{"formula": "clean (10-10)-oriented GaN surface", "case": "reaction NH2N(CH3)2(g) → NH2* + N(CH3)2* (dissociative adsorption; NH2 goes to the N atom and N(CH3)2 to the Ga atom) at two top atoms that surface each other across a trough (bare Ga and bare N), A = 1.32 nm² per surface cell", "xc": "ωB97M-V//r²SCAN+rVV10", "remark": "r2SCAN+rVV10 missed its lab check on barriers", "Ea (relative to the adsorbed state) [eV]": 3.15, "ETS − E(separated reactants) [eV]": 0.81, "ΔE‡_rev [eV]": 2.47}
{"formula": "Ru(0001) surface covered by disordered RuO2 with 3.8 OH/nm² (Ru native-oxide model)", "case": "reaction SiMe2(NMe2)2 → SiMe2(NMe2)* + NMe2* (SiMe2(NMe2)2 = bis(dimethylamino)dimethylsilane), A = 1.57 nm² per cell", "xc": "optB88-vdW//r²SCAN+rVV10", "remark": "r2SCAN+rVV10 missed its lab check on barriers; includes a change of the surface's moments; includes a rearrangement of the surface; its electronic state is in doubt; one patch of a glass that a learned potential made", "activation energy Ea referenced to the adsorbed state [eV]": 1.18}
{"formula": "methylated amorphous SiO2 with 2.8 Si-CH3/nm² and 1.4 OH/nm² (model of SiOCH)", "case": "reaction O-H* + Si(OH)(OtBu)3 → O-Si(OH)(OtBu)2* + tBuOH (Si(OH)(OtBu)3 = tris(tert-butoxy)(hydroxy)silane), A = 1.45 nm² per cell", "xc": "optB88-vdW//r²SCAN+rVV10", "remark": "r2SCAN+rVV10 missed its lab check on barriers; one patch of a glass that a learned potential made; the slab may have a lower form", "activation energy Ea referenced to the adsorbed state [eV]": 1.12, "energy of the transition state with respect to the separated reactants [eV]": -0.24}
{"formula": "β-Si3N4(0001) with Si-H and NH surface densities of 6.0 and 6.0 nm⁻²", "case": "reaction Si-H* + SiMe3(NMe2) → Si-SiMe3* + HNMe2 (SiMe3(NMe2) = (dimethylamino)trimethylsilane), A = 1.50 nm² per cell", "xc": "optB88-vdW//r²SCAN+rVV10", "remark": "r2SCAN+rVV10 missed its lab check on barriers", "activation energy Ea referenced to the adsorbed state [eV]": 2.30, "energy of the transition state with respect to the separated reactants [eV]": 1.58}
{"formula": "Si(110) with a monolayer of H (one on each outermost Si atom)", "case": "etch step (*Si)SiF3 + H2O(g) → *SiH + SiF3(OH)(g) (H2O breaking the last Si-Si back bond; once the site has reacted with 2 HF), simulation cell of 1.25 nm²", "xc": "r²SCAN+rVV10", "remark": "this method missed its lab check on barriers", "forward barrier from the adsorbed state [eV]": 1.05, "energy of the transition state with respect to the infinitely separated reactants [eV]": 0.89}
{"formula": "bare Mo(110)", "case": "reaction C5H13O2Si* → C3H7* + C2H6O2Si* at a full inhibitor layer of trimethoxy(propyl)silane (bound by Si(nPr)(OMe)3 → SiC5H13O2* + CH2O* + ½ H2; 2.0 per nm²), 1.54 nm² cell", "xc": "RPBE//r²SCAN+rVV10", "remark": "r2SCAN+rVV10 missed its lab check on layers' densities and losses; a higher saddle may lie on the way", "activation energy [eV]": 1.05}
{"formula": "amorphous HfO2 with 6.7 OH/nm²", "case": "reaction O-H* + HfCp2Me2 → O-Hf(C5H5)2Me* + CH4 (HfCp2Me2 = bis(cyclopentadienyl)dimethylhafnium), A = 1.19 nm² per cell", "xc": "ωB97M-V//r²SCAN+rVV10", "remark": "r2SCAN+rVV10 missed its lab check on barriers; one patch of a glass that a learned potential made", "activation energy Ea referenced to the adsorbed state [eV]": 0.98, "energy of the transition state with respect to the separated reactants [eV]": -0.33}
{"formula": "bare NiO(100) surface", "case": "etch step *OH + *OH → *O + H2O(g) (H2O forming from OH and a neighbouring OH; once the site has reacted with 2 HCl), surface area of 1.38 nm² per cell", "xc": "HSE06-D3(BJ)//r²SCAN+rVV10", "remark": "not checked against measurements; no Hubbard U; the initial surface may have a lower form", "activation barrier [eV]": 1.85, "reverse barrier from the adsorbed products [eV]": 0.56}